First-principles data

Calculations on AgNi₃ (space group C2/m, monoclinic) with MACE-MPA-0 (machine-learned potential) yield a highest Γ-point phonon frequency of the simulation cell of 263.3 cm-1.